Formula & Symmetry & Case & Functional & Density of states within about 0.4 eV of the Fermi level [states/eV per atom] \\
\hline
HfNb2CN2 & P-3m1, No. 164 & - & DFT-r2SCAN & 0.350 \\
AuCuSnBi & P3m1, No. 156 & - & SCAN & 0.345 \\
Ca2Au2Pb & P4/mbm, No. 127 & Bi replacing Pb, substituted fraction x = 1/6 & rSCAN & 0.401 \\
InGaBAs3 & P3m1, No. 156 & - & DFT-PBEsol & 0.075 \\